H-covered Si(110) surface, apart from the reacting sites, reaction SiH3CH3(g) → SiH2CH3* + H* (dissociative adsorption) at two bonded surface atoms (bare Si and bare Si), 1.25 nm² simulation cell
functional: transition-state theory on RPBE//r²SCAN+rVV10
remark: r2SCAN+rVV10 missed its lab check on barriers
lg(r/s⁻¹) per free surface site, gas → TS, 1 Torr, 400 °C: -2.7
lg(r/s⁻¹) per free surface site, gas → TS, 1 Torr, 600 °C: -1.7
lg(r/s⁻¹) per free surface site, gas → TS, 1 Torr, 800 °C: -1.0
lg(r/s⁻¹) per free surface site, gas → TS, 1 Torr, 1000 °C: -0.6

a-SiO<sub>2</sub> with free OH at 1.4 per nm², ligand transfer O* + NbF5 → O-NbF4* + F*, which hands F to a top Si atom (originally bonded to 4 O), in-plane supercell area: 1.45 nm2
functional: transition-state theory on HSE06-D3(BJ)//r²SCAN+rVV10
remark: not checked against measurements; a lower path may exist; one patch of a glass that a learned potential made; the site is in a strained three-membered ring; the surface is metastable, as it has a lower form
log10 of the pseudo-first-order rate constant in s⁻¹ per free site, from the gas at 1 Torr and 150 °C: -3.9
log10 of the pseudo-first-order rate constant in s⁻¹ per free site, from the gas at 1 Torr and 250 °C: -3.5
log10 of the pseudo-first-order rate constant in s⁻¹ per free site, from the gas at 1 Torr and 350 °C: -3.1
log10 of the surface reaction rate constant in s⁻¹ at 150 °C, from the adsorbed state: -2.3
log10 of the surface reaction rate constant in s⁻¹ at 250 °C, from the adsorbed state: 0.3
log10 of the surface reaction rate constant in s⁻¹ at 350 °C, from the adsorbed state: 2.1